Calculated properties

At the HSE level, CdCO<sub>2</sub>I<sub>2</sub> (P2<sub>1</sub>/c) shows a theoretical band gap of 3.4 eV. At the r²SCAN level, ScTiFe<sub>4</sub>Ge<sub>2</sub> (P4/mmm) shows a shear elastic modulus of 42 GPa and a tensile modulus of 113 GPa.